LAK on r2SCAN geometries run on InGaZnO4 (amorphous), In atom (bonded to 5 O; 2.62 Å from the defect) at interstitial H (charge -1; as a hydroxyl; nearest metals Ga at 2.3 Å, Ga at 2.4 Å, Zn at 2.4 Å, In at 2.6 Å and Zn at 2.7 Å) (remark: such values missed their lab check, which had only other elements; a learned potential made the glass; it may ionize in a larger cell; metals trap two of the electrons, and in HSE06 such forms are almost never as stable as charge +1; includes a lasting rearrangement of the glass) finished: ¹¹⁵In quadrupolar coupling constant C_Q = 215 MHz